Calculations on Sn₆GeO₈ in No. 186 with HSE06 hybrid DFT yield a calculated E_g (direct) of 2.64 eV and a calculated E_g^SOC of 2.60 eV.